Computed values

[PBEsol] ScInAlN₃ (scandium indium aluminum nitride) (space group Cc, monoclinic) (remark: doubtful: it includes the strain energy of another functional's geometry): formation energy = -1.08 eV/atom
[PET-OMat-S (machine-learned potential)] Ge3Si3N8 (space group R-3m), neutral Li interstitial, 28-atom cell, from the pure elements: formation energy = 1.74 eV
[PBEsol] ordered PtS₀.₅Se₁.₅ (space group Cm, monoclinic): volume = 19.2 Å³/atom
[PBE+D3(BJ)] In₄As₂PSb (space group I4̄, tetragonal): highest zone-centre vibration of the computed cell = 293.7 cm⁻¹, energy of mixing from In4P3Sb and In4As3Sb in the I-42m structure = 3.410 meV/atom
[PBEsol] Cu₃Sn intermetallic (space group Pmmn, orthorhombic), (100) surface, 8.7 Å slab: calculated band gap = 0.00 eV [observed: bulk Cu3Sn (phase not stated): band gap 0 eV (a metal, no gap)]
[LDA] FeB-type zirconium monogermanide(100), 14.2 Å slab: density of states within about 0.2 eV of the Fermi level = 0.514 states/eV per atom
[PBE] ordered W₀.₅Mo₀.₅Si₂ (space group P1̄, triclinic): lattice constant a = 3.224 Å, lattice constant b = 4.547 Å, lattice constant c = 6.439 Å, density = 7.961 g/cm³, mean distance to the nearest neighbour = 2.608 Å, mean distance from Mo to its 10 nearest neighbours = 2.625 Å
[LDA] Ca₂Pt₃O₈ (calcium platinum oxide) (space group R3̄m, rhombohedral), neutral oxygen-site vacancy (VO) (3-fold site), periodic cell with 26 atoms: calculated gap between filled and empty levels = 0.000 eV, calculated widest gap near the Fermi level = 0.223 eV